According to r2SCAN, LiCuZn2 (space group Immm, orthorhombic) has an electron-phonon coupling constant λ of 0.348 and an electrons' mean free path at 300 K of 17.64 nm.
According to WC, nickel carbide (space group R-3c, rhombohedral) has a density of states within about 0.2 eV of the Fermi level of 0.648 states/eV per atom.
According to PBEsol, RbNaMgCl4 (space group I4mm, tetragonal) has a mean electron effective mass of 0.40 electron masses.
According to MS1, SrZr2Pt2 (space group I4/mmm, tetragonal) has a calculated band gap of 0.00 eV.